1. polar orthorhombic (Pca21) Hf0.25Zr0.75O2 with Sc on 12.5% of the cation sites and compensating vacancies on 3.12% of the O sites, stress-free, one quasi-random Zr21Hf7Sc4O62 cell, single domain, axis 1 the long one and 3 along the polarization as counted from fluorite: PBEsol (remark: not checked against measurements; functionals disagree widely) piezo coefficient d33 -0.2 pm/V, effective piezoelectric coefficient d33,f of a clamped film along c -0.45 pm/V
2. Si vacancy near the Si4O5N2/Si(001) interface, 3.4 Å into the Si from interface 1, at a site bonded to 4 Si: r2SCAN (remark: one site in one model; one charge is only metastable; a nearby site is lower; a lower state of another sort isn't counted; a broken-symmetry spin state; the same calculation in HSE06 missed its lab check) E_t − E_v (+1/0), Si -0.10 eV
3. Al substituting for Ti at the (101) twin boundary in C54 TiSi2, substituting on the most open Ti site, one solute atom per 0.80 nm², with a the shortest axis and c the longest: r2SCAN (remark: not checked against measurements) bulk-to-segregation-site energy difference for the solute, substitutional in bulk TiSi2 as reference (negative = exothermic segregation) -0.22 eV
4. Ru atom dissolved interstitially in amorphous Ge2As3Se5, charge +2 e, most stable site in each amorphous cell, cell-averaged: r2SCAN (remark: this method missed its lab check; a learned potential made the glass; the guest binds to a flaw of the glass in some cells) d_min(Ru–X), X = any neighbouring atom 2.35 Å
5. Al1 N1, As in an interstitial position (As_i), zero charge, 1 unpaired e⁻, directional avg.: r2SCAN + T-matrix and Boltzmann transport (remark: this method missed its lab check; leaves out scattering by the defect's spin or reorientation) κ_ph (T = 300 K, n_def = 1 × 10¹⁷ cm⁻³) 342 W m⁻¹ K⁻¹, κ_ph (T = 300 K, n_def = 1 × 10¹⁸ cm⁻³) 321 W m⁻¹ K⁻¹, phononic thermal conductivity at 300 K with 1 × 10¹⁹ defects per cubic centimetre 238 W m⁻¹ K⁻¹, lattice thermal conductivity at 300 K for a defect concentration of 1 × 10²⁰ cm⁻³ 101 W m⁻¹ K⁻¹
6. hydroxylated monoclinic HfO2(001), with 7.6 bridging OH per nm², surface Hf atom (bonded to 5 O, and to F of the adsorbate; 1.3 Å below the adsorbate-free surface's top heavy atom) beside reacted NF3 (split into NO (with O from the slab, on O) and 3 × F (on Hf)), coverage 0.95 per nm²: r2SCAN+rVV10 (remark: other products may be lower) minimum Hf–O bond length 1.94 Å, length of the longest hafnium–oxygen bond 2.18 Å, r(Hf_surf–F_ads) 2.13 Å
7. isolated Fe adatom at the A-type step (square microfacet) of Cu(111): transition-state theory on RPBE with r2SCAN+rVV10's prefactor (remark: the same calculation in r2SCAN+rVV10 missed its lab check on barriers; only a scale, as the barrier is under 3 kT) terrace hopping rate per path at 25 °C 2.2e+11 s⁻¹, terrace hopping rate per path at 100 °C 3.5e+11 s⁻¹, terrace hopping rate per path at 250 °C 5.9e+11 s⁻¹, terrace hopping rate per path at 400 °C 7.8e+11 s⁻¹
8. corundum (Al2O3), Ga–C defect pair (Ga_Al–C_Al), lowest-energy structure taken separately for each charge: r2SCAN (remark: the supercell may bias an open shell's anisotropy; not checked against measurements) algebraically smallest eigenvalue of P_ij, the elastic dipole tensor, in the +3 charge state with E_F at the valence-band edge (positive if the crystal expands) 1.0 eV, middle of the three eigenvalues of the elastic dipole P, charge state q = +3, Fermi level pinned at the VBM, P > 0 for expansion 2.6 eV, maximum eigenvalue of the elastic dipole tensor P_ij for q = +3 and E_F = E_VBM (positive = expansive) 34.4 eV
9. SiO2 (amorphous) on Ga2O3(-201) (β phase), O atom (bonded to 3 Si at 1.77 to 1.79 Å; 4.8 Å from the defect's centre; 4.2 Å into the amorphous SiO2 from the interface) at an O vacancy (charge +2; 1.3 Å into the amorphous SiO2 from the interface) in a stack: PBEsol ΔSCF on HSE06 geometries (remark: atoms' shifts narrowly missed their lab check; one small model of the interface; includes a wider rearrangement of the stack; atoms move off their sites) XPS binding-energy shift of O 1s from the same atom's defect-free value 2.39 eV, O 1s ΔBE, initial-state part (with defect minus without, same atom) 2.66 eV, contribution of final-state screening to the oxygen 1s XPS shift compared with the same atom without the defect -0.27 eV
10. gaseous Nb(NtBu)(OH), name: (tert-butylimido)(hydroxo)niobium: binary-encounter-Bethe (BEB) theory on G0W0 levels//ωB97X-D3(BJ) (remark: not checked against measurements; a ground state's spin is unsure) maximum total electron-impact ionization cross section 22.7 Å², electron energy at the peak of the ionisation cross section 71 eV
11. low-cristobalite SiO2(101) (single-silanol coverage: 4.9 nm⁻²), band of the torsion of CH3 bonded to C (one mode per cell) at the reacting site after the step O-HfCl3* + tBuOH → O-HfCl2(OtBu)* + HCl (earlier: HfCl4 binds at O-H and loses Cl as HCl), simulation cell of 1.6 nm²: rev-vdW-DF2 (remark: such values missed their lab check in r2SCAN+rVV10; the product may have lower forms) harmonic vibrational frequency 277 1/cm
12. Eu-doped polar orthorhombic Hf0.5Zr0.5O2 (Pca2₁) with Eu on 6.25% of cation sites and charge-compensating vacancies on 1.56% of O sites, mechanically free, single SQS configuration Hf15Zr15Eu2O63, uniform polarization flip, spacer layers turn polar and polar layers turn into spacers: PBEsol (remark: not checked against measurements) switching barrier E_b 46.2 meV per formula unit, ΔE between final and initial polarization states, E_final − E_initial, with dopants kept on their original sites 19.1 meV per formula unit, switched charge density along c divided by two (P_s) 48.6 μC/cm2
13. amorphous In-Ga-Zn oxide (In:Ga:Zn = 3:2:1), O atom (bonded to 2 In and 1 Ga; 3.07 Å from the defect) at an O vacancy (charge +2; the missing O was bonded to 3 In and 1 Zn; nearest metals In at 2.3 Å, In at 2.3 Å, Zn at 2.5 Å, In at 2.5 Å and Ga at 3.4 Å): r2SCAN (remark: such values missed their lab check; a learned potential made the glass; includes a lasting rearrangement of the glass) ¹⁷O quadrupole coupling C_Q (eQV_zz/h) 5.09 MHz, η (EFG) 0.26
14. bare Ir(111), band of the antisymmetric N-C stretch of CH3 bonded to N (mixed with the rock of CH3 bonded to N; the 3rd highest in wavenumber of 3 such; 3 modes per cell) at the reacting site after the step Ti(NMe2)4 → Ti(NMe2)3* + NMe2*, 1.0 nm² cell: r2SCAN+rVV10 (remark: not checked against measurements; the product may have lower forms) per-cell infrared absorption intensity for light polarized normal to the surface 0.3 km/mol
15. Ni atom dissolved interstitially in amorphous GeS2, charge -1 e, most stable site in each amorphous cell, cell-averaged: r2SCAN (remark: a learned potential made the glass; the guest binds to a flaw of the glass in some cells) QTAIM charge of Ni 0.54 e, total spin magnetic moment 1 μB
16. substitutional Zr on the Si site near the interface of orthorhombic Hf0.5Zr0.5O2(100) on amorphous SiO2, site in the amorphous SiO2 film, 1.5 Å off interface 1, CN = 4 (O): HSE06 (remark: one site in one model; this method missed its lab check) (0/-1) charge transition level above the VBM of orthorhombic Hf0.5Zr0.5O2 5.36 eV, trap depth ε(0/-1) below the o-Hf0.5Zr0.5O2 CBM 0.20 eV, ε(0/-1) − E_VBM, a-SiO2 5.89 eV, depth of the (0/-1) defect level below the conduction band edge of amorphous SiO2 1.58 eV
17. C [Fd-3m, #227], O–Be defect pair (O_C–Be_C), total magnetic moment 0 μB for q = 0 and 1 μB for q = -1: r2SCAN (remark: such values missed their lab check) Franck–Condon shift d_FC in charge state 0, from the geometry of charge state -1 0.61 eV, Huang–Rhys factor for lattice relaxation after the charge-state change -1 → 0, evaluated in charge state 0 9.8, effective vibrational energy ħΩ of the charge 0 state along the 0/-1 configuration coordinate 62 meV, Franck–Condon shift d_FC in charge state -1, from the geometry of charge state 0 1.12 eV, Huang–Rhys factor for lattice relaxation after the charge-state change 0 → -1, evaluated in charge state -1 14, effective vibrational energy ħΩ of the charge -1 state along the 0/-1 configuration coordinate 82 meV
18. the reaction CCHCHCHCC* → CHCHCHC* + C2* on Si-terminated TiSi(210) (axes b < c < a): harmonic transition-state theory on optB88-vdW//rev-vdW-DF2 (remark: the same calculation in rev-vdW-DF2 missed its lab check on barriers; a much lower path may exist) log10 of the forward rate constant in s⁻¹ at 200 °C -4.0, log10 of the forward rate constant in s⁻¹ at 300 °C -1.0, log10 of the forward rate constant in s⁻¹ at 400 °C 1.1, log10 of the reverse rate constant in s⁻¹ at 300 °C, per site at unit coverages -0.4
19. gas-phase addition Mo((CH3)3CN)2Cl2 + SiH4 → MoH(SiH3NC(CH3)3)((CH3)3CN)Cl2: ωB97M-V//ωB97X-D3(BJ) (remark: not checked against measurements) activation enthalpy at 298 K relative to the separated reactants on the singlet surface 78.4 kJ/mol
20. β-Si3N4, Hf–Hf defect pair (Hf_Si–Hf_Si), charge state -1, total spin 1/2, approximate point group C1: PBEsol on HSE06 geometries N↑ − N↓ summed over all Hf atoms 0.53 electrons, N↑ − N↓ summed over all N atoms 0.31 electrons, N↑ − N↓ summed over all Si atoms 0.16 electrons
21. intergranular diffusion of P in fcc Rh along the (321)[-111] symmetric tilt CSL boundary (Σ7): PBEsol (remark: the same calculation in r2SCAN missed its lab check) activation energy for diffusion along [-111] (including any defect formation energy) 1.95 eV, activation energy for diffusion along [1-45] (including any defect formation energy) 2.14 eV, minimum activation energy over directions, referenced to bulk diffusion -0.56 eV, Q_gb − Q_v + E_seg (minimum over directions, E_seg < 0 for segregation) -2.21 eV
22. Ru(0001) with a quarter monolayer of atomic oxygen adsorbed at hcp hollows in a (2×2) arrangement, W atom (in Cl4W; bonded to 4 Cl, and to O and 2 Ru of the surface) of reacted WCl6 (split into Cl4W (on O and Ru) and 2 × Cl (on Ru)), surface coverage 0.99 nm⁻²: r2SCAN on r2SCAN+rVV10 geometries (remark: other products may be lower) Q_Bader of W (ground state) 1.97 e, final-state partial charge on W from Bader analysis, including the charge of the core hole 1.54 e, number of electrons gained by the adsorbate on core-hole formation from Bader analysis, which overestimates the charge transfer 1.26
23. amorphous Ga-Zn oxide (Ga:Zn = 1:1), O atom (bonded to 2 Ga and 2 Zn; 3.12 Å from the defect) at an O vacancy with one H 4.0 Å away (charge -1; as H on metal; the missing O was bonded to 2 Ga and 2 Zn; the metals nearest to the vacant site are Ga at 1.3 Å, Zn at 1.8 Å, Zn at 2.1 Å, Zn at 3.2 Å and Zn at 3.4 Å): r2SCAN (remark: such values missed their lab check; a learned potential made the glass; metals trap two of the electrons) ¹⁷O quadrupole coupling C_Q (eQV_zz/h) -1.95 MHz, η (EFG) 0.65
24. interstitial hydrogen close to the interface of o-Hf0.5Zr0.5O2(100) with amorphous Al2O3, 5.4 Å into the amorphous Al2O3 from interface 2, bonded to 1 O at charge +1, bonded to 2 Al at charge -1, Fermi level at the VBM of orthorhombic Hf0.5Zr0.5O2, against H2 molecules: HISS (remark: one site in one model; its depth differs with its charge; not checked against measurements) formation energy of the defect with charge q = -1 5.52 eV
25. aqueous-phase oxidation of Al(OH)2(H2O)-PH2 (a model cluster for AlP) with Br2 at the Al-P bond, explicit solvation by 3 extra waters, 1 molar etchant, oxidation in more than one elementary step: ωB97M-V/SMD//B3LYP-D4 (remark: this method missed its lab check; no saddle was found, so a constrained structure stands in for it; includes the metal's uptake of water; the metal may hold too few waters) electronic energy of the first transition state relative to the separated reactants (P-Br forms and Br-Br breaks) -53.9 kJ/mol, ΔE(TS2, Al–P cleavage) relative to separated reactants -281.9 kJ/mol
26. distorted cubic TaN(100) without adsorbates, C atom (bonded to O and W; one of 4 alike) of intact adsorbed W(CO)6, surface coverage 0.65 nm⁻²: r2SCAN ΔSCF on r2SCAN+rVV10 geometries (remark: its lab check passed, but had no case like this; the thin slab distorts; the surface is metastable, as it has a lower form; a lower magnetic state wasn't used; the slab is probably too thin, so it may be 0.4 eV off) binding energy of the C 1s photoemission line (zero at the Fermi level, calibrated using one measured line) 286.20 eV
27. SiH2I2/Si-terminated Mo3Si(110) with an I precoverage of 5.9 nm⁻², A = 1.35 nm²: rev-vdW-DF2 (remark: this method missed its lab check on clean surfaces) adsorption energy E_ads (negative = bound) -0.39 eV
28. amorphous In-Zn-O with In:Zn = 1:5, Zn atom (bonded to 4 O; 2.46 Å from the defect) at interstitial H (charge +1; as a hydroxyl; nearest metals Zn at 2.4 Å, Zn at 2.4 Å, Zn at 2.5 Å, In at 2.7 Å and Zn at 2.7 Å): r2SCAN (remark: not checked against measurements; a learned potential made the glass; without the cell's charged background, about 0.2 eV higher per unit of positive charge; with the core hole its sign may differ) initial-state contribution to the Zn 1s binding energy shift from the average over Zn atoms in the defect-free film -0.11 eV, Zn 1s BE shift (initial state only, same atom, defective minus pristine) 0.17 eV
29. [TiOCl3(H2O)2]⁻ + H⁺ + e⁻ ⇌ [TiCl3(OH)(H2O)2]⁻ couple in water: ωB97M-V/C-PCM//B3LYP-D4 with no outer waters (remark: the same calculation in ωB97M-V/SMD missed its lab check) standard reduction potential E° versus the standard hydrogen electrode 0.24 V
30. zircon-type HfSiO4, vacancy–Ti defect pair (V_Hf–Ti_Hf), charge -1, spin 1/2, about C1 symmetry, nucleus: Ti with 7 O at 1.81 to 2.15 Å, part of the defect, 4.0 Å from the atom with the most spin: HSE06 (remark: transition-metal guests' couplings missed their lab check; this charge is never the stable one) ⁴⁷Ti hyperfine matrix eigenvalue with the smallest absolute value 0.05 MHz, principal value of A(⁴⁷Ti) with the second-largest magnitude 0.06 MHz, ⁴⁷Ti principal hyperfine coupling constant (largest in magnitude) -0.13 MHz, core-polarization contribution to the ⁴⁷Ti isotropic hyperfine coupling -0.02 MHz
31. 4H-SiC [P63mc, #186], H–As defect pair (H_i–As_Si), quasi-cubic (k) Si site, total magnetic moment 1 μB for q = +1 and 0 μB for q = 0, metastable configuration for q = 0: DD-r2SCAN (remark: one charge is never the lowest (negative U)) (+1/0) defect level above the top of the valence band 1.51 eV, (+1/0) defect level below the bottom of the conduction band 1.99 eV
32. Mo [Im-3m, #229], decohesion at a (100) layer of germanium atoms substituting for molybdenum, 2.52 Ge atoms/nm² (1 per 4 primitive surface cells), charge-neutral supercell, cleaved between atomic layers 1.58 Å apart: RPBE on rescaled r2SCAN geometries (remark: not checked against measurements; may be of another magnetic state) relaxed W_sep (total for the two surfaces) 5.19 J/m^2